Computed values

r2SCAN meta-GGA run on FeIr2Cu (C2/m) finished: modulus of the Fe atomic spin moment with SO coupling = 3.22 μ_B, modulus of the Ir atomic spin moment with SO coupling = 0.22 μ_B
r²SCAN+rVV10 run on orthorhombic PaAuKTe₃ (Cmcm, #63) finished: modulus of the Pa atomic spin moment with SO coupling = 0.98 μ_B
r2SCAN meta-GGA run on tetragonal Co₂VTa (P4/mmm, #123) finished: modulus of the V atomic spin moment with SO coupling = 0.68 μ_B, modulus of the Co atomic spin moment with SO coupling = 1.59 μ_B, net spin moment with SOC = 3.86 μB per formula unit
r²SCAN+U run on monoclinic U₂Tl₅Br₁₂ (C2/m, #12) finished: modulus of the U atomic spin moment with SO coupling = 2.21 μ_B, net spin moment with SOC = 4.76 μB per formula unit
r²SCAN+U run on trigonal MnSb₂O₆ (P321, #150) finished: modulus of the Mn atomic spin moment with SO coupling = 4.23 μ_B, net spin moment with SOC = 1.67 μB per formula unit
r²SCAN+rVV10 run on monoclinic PaLa₂Rb₂S₆ (C2/m, #12) finished: modulus of the Pa atomic spin moment with SO coupling = 0.81 μ_B, net spin moment with SOC = 0.93 μB per formula unit
r²SCAN+U run on trigonal SnPuLiCl₆ (P3̄1c, #163) finished: modulus of the Pu atomic spin moment with SO coupling = 4.56 μ_B, net spin moment with SOC = 4.85 μB per formula unit
r2SCAN meta-GGA run on rhombohedral Mn₉ZrHf₂ (R3̄m, #166) finished: modulus of the Hf atomic spin moment with SO coupling = 0.19 μ_B
r²SCAN+rVV10 run on monoclinic Pu₂CeCs₃Te₆ (C2/m, #12) finished: modulus of the Ce atomic spin moment with SO coupling = 1.05 μ_B, modulus of the Pu atomic spin moment with SO coupling = 4.78 μ_B, net spin moment with SOC = 10.71 μB per formula unit
r2SCAN meta-GGA run on LiU2PuS4 (P2/m) finished: modulus of the U atomic spin moment with SO coupling = 2.24 μ_B, modulus of the Pu atomic spin moment with SO coupling = 4.68 μ_B
r²SCAN+rVV10 run on monoclinic CrCsGeTe₃ (P2₁/m, #11) finished: modulus of the Cr atomic spin moment with SO coupling = 3.17 μ_B, net spin moment with SOC = 3.01 μB per formula unit
r²SCAN+U+rVV10 run on trigonal MnKSbI₆ (P312, #149) finished: modulus of the Mn atomic spin moment with SO coupling = 4.62 μ_B